TaNi6Al (P63/mmc): theory against experiment

Lattice constant a: calculated: DFT-PBE 5.114 Å | expt.: 5.087 Å (hexagonal D0_24, polycrystal, phase within multiphase Ni-Al-Ta alloy, composition near nominal, X-ray diffraction)
Lattice constant c: calculated: DFT-PBE 8.296 Å | expt.: 8.329 Å (hexagonal D0_24, polycrystal, phase within multiphase Ni-Al-Ta alloy, composition near nominal, X-ray diffraction)